Calculated properties

Compound & Symmetry & Functional & Result \\
\hline
TlAgCa2Cl6 & R3 & r2SCAN+rVV10 shifted to the HSE06 gap & refractive index at 589 nm (E ⊥ c) 1.85; real part of the refractive index for E ∥ c at 589 nm 1.82 \\
Y₃Al₄Si₂ & P-62m & r2SCAN & electric field gradient (EFG) V_zz at yttrium nuclei 3.63 ×10²¹ V/m²; electric field gradient asymmetry η at the yttrium nucleus 0.27; electric field gradient (EFG) V_zz at silicon nuclei -2.97 ×10²¹ V/m²; electric field gradient asymmetry η at the silicon nucleus 0.00 \\
K₂Na(CO₃)(HCO₃)·2H₂O & Pnma & r2SCAN+rVV10 shifted to the HSE06 gap & n(0) 1.49; high-frequency dielectric constant ε_∞ 2.23; real refractive index (589 nm) 1.50; optical birefringence (λ → ∞) 0.119; birefringence at 589 nm 0.125; Abbe number V_d 75 \\
FrSH & I4/m & r2SCAN+rVV10 & ΔE(VB1–VB2) 0.02 eV \\
Hf₃IrCu₂Al₃ & P-62m & r2SCAN & interband part of Im ε(ω) at a photon energy of 3 eV 13; interband part of Im ε(ω) at a photon energy of 5 eV 9.2 \\
Ni₅Zn₄In & P4/mmm & r2SCAN & V/N 12.3 Å³ per atom \\
Nd2AuP3 & Pnma & r2SCAN & reflectivity for light of wavelength 450 nm 46 %; reflectivity for light of wavelength 550 nm 45 %; reflectivity for light of wavelength 633 nm 43 %; reflectivity for light of wavelength 650 nm 44 % \\
Ir₄SnBi₁₂ & Im-3 & r2SCAN+rVV10 & volume-normalised absorption cross-section of a small spherical particle in water over 400–700 nm 10 μm²/μm³; volume-normalised absorption cross-section of a small spherical particle in water over 700–1350 nm 3.0 μm²/μm³ \\